With SOGGA, we obtain for Li8Te3SeO16 (P2, #3) (remark: doubtful: it includes the strain energy of another functional's geometry) an enthalpy of mixing ΔH_mix from the P4122 end members Li2TeO4 and Li2SeO4 of 4.922 meV/atom.